| Formula | Symmetry | System | Method | Remark | Result |
|---|---|---|---|---|---|
| BaAsF | Cmcm | - | PBEsol | - | volume 23.2 Å³ per atom |
| rock-salt plutonium monotelluride(110) surface | - | 8.7 Å thick film | HSEsol | - | theoretical band gap 0.00 eV |
| L12 Fe3Ge(111) surface | - | 8.3 Å thick film | WC | - | net magnetic moment 1.65 μB per atom |
| ZnCo2Sc2 | - | slab cut parallel to the (100) plane, slab thickness of about 10 Å, indexed in the ordered cell, Co atoms nearest the surface replaced with Mn | PBEsol | - | work function 3.95 eV |
| LaCaSe2(001) surface | I41/amd, No. 141 | 11.9 Å thick film | r2SCAN+SOC | doubtful: it includes the strain energy of another functional's geometry | surface energy 0.50 J/m² |
| AlPd | - | slab cut parallel to the (110) plane, with a thickness of about 10 Å | PBEsol | - | lattice constant a 4.851 Å; lattice constant b 6.860 Å; mean distance to the nearest neighbour 2.517 Å; height between the outermost atoms 9.553 Å |
| InSc2S4 | I41/amd, No. 141 | V_{In}^{×} center, 28-atom host supercell | LDA | - | density of states within about 0.4 eV of the Fermi level 0.184 states/eV per atom |
| Zn2Ba | Imma, No. 74 | Ca_{Ba} center, substitution level 1/8 | r2SCAN+SOC | - | density of states within about 0.4 eV of the Fermi level 0.623 states/eV per atom |